Computed values

Formula  Symmetry  Case  Theory  Remark  Result  experiment
CoNi12Au3  P4/mmm  -  PET-OMat-S (machine-learned potential)  -  lowest zone-center optical phonon frequency (negative if imaginary) 62.22 cm^-1  -
Mg4Au3Al  No. 166  -  SevenNet-l3i5 (machine-learned potential)  -  lowest zone-center optical phonon frequency (negative if imaginary) 29.46 cm^-1  -
TiCoGa2  Cmcm  -  PET-OMat-S (machine-learned potential)  -  lowest zone-center optical phonon frequency (negative if imaginary) 88.44 cm^-1  -
Y2PbSi  No. 38  -  PBEsol  -  lowest zone-center optical phonon frequency (negative if imaginary) 90.35 cm^-1  -
C14H24Pb2  No. 12  -  rVV10  -  lowest zone-center optical phonon frequency (negative if imaginary) -34.93 cm^-1  -
Nb3Co2NiSi3  P3m1  -  MACE-MPA-0 (machine-learned potential)  -  lowest zone-center optical phonon frequency (negative if imaginary) 77.89 cm^-1  -
Cr3Sn  No. 223  -  SOGGA  -  lowest zone-center optical phonon frequency (negative if imaginary) 97.45 cm^-1  -
Nb2Ni  No. 129  -  PBEsol  -  lowest zone-center optical phonon frequency (negative if imaginary) 86.24 cm^-1  -
Cr4Zn2CAs  P-3m1  -  PBEsol  -  lowest zone-center optical phonon frequency (negative if imaginary) 74.00 cm^-1  -
VW4C3  No. 140  -  PET-OMAD-S (machine-learned potential)  -  lowest zone-center optical phonon frequency (negative if imaginary) -371.3 cm^-1  -
Zr2NiSi3  No. 194  -  HSE06  -  lowest zone-center optical phonon frequency (negative if imaginary) 110.1 cm^-1  -
B4 MgSe  -  -0.75% [1-100] uniaxial strain  PBEsol  -  lowest zone-center optical phonon frequency (negative if imaginary) 52.86 cm^-1; average ε_∞ 4.725; mean long-wavelength refractive index 2.174  unstrained MgSe (phase not stated): refractive index 2.44 (at 589 nm); unstrained MgSe (rock-salt, Fm-3m): electronic permittivity 5.95
NbRu2Fe  No. 123  -  rVV10  -  lowest zone-center optical phonon frequency (negative if imaginary) 130.9 cm^-1  -
MnIr3Al2  No. 123  -  MACE-MPA-0 (machine-learned potential)  not the ground state  lowest zone-center optical phonon frequency (negative if imaginary) 89.45 cm^-1  -
Fe2AuCo2NiGa2  No. 115  -  PBEsol  -  lowest zone-center optical phonon frequency (negative if imaginary) 91.34 cm^-1  -
RuNiGe2Si2  No. 166  -  SevenNet-l3i5 (machine-learned potential)  -  lowest zone-center optical phonon frequency (negative if imaginary) 62.10 cm^-1  -